crystal  case  theory  shortest C-W bond length between adsorbate and surface [angstrom]
C2H4 on W(110) precovered with 0.5 ML O in threefold hollow sites, (2×1) cell  adsorbed as the whole molecule, 0.88 per square nanometre  RPBE  2.24